crystal & space group & theory & Reuss lower bound on the bulk modulus at T = 300 K from GGA-PBEsol [GPa] \\
\hline
Sr2Pd2Pt2P3 & I-4m2 & PBEsol, Reuss's bound at 300 K & 118 \\